Calculations on AgPdNbO4 (silver palladium niobium oxide) in I4/mmm with DFT (r2SCAN) (remark: the magnetic order is undecided) yield a net magnetic moment μ of 0.03 Bohr magnetons per atom.

Calculations on ordered ScSn0.5Ge0.5 in C2/m with DFT (r2SCAN) (remark: the magnetic order is undecided) yield a net magnetic moment μ of 0.05 Bohr magnetons per atom.

With DFT (r2SCAN), we obtain for Ni7B (nickel boride) in P63/mmc (remark: the magnetic order is undecided) a net magnetic moment μ of 0.00 Bohr magnetons per atom.

Calculations on VMoF7 in Imma with r2SCAN+U yield a net magnetic moment μ of 0.44 Bohr magnetons per atom.